First-principles data

Sc3AlN4 [P-43m] | LDA | maximum phonon frequency at Γ (simulation cell) 642.7 cm-1 | ΔH_mix relative to AlN (F-43m) and ScN (F-43m) 70.69 meV atom⁻¹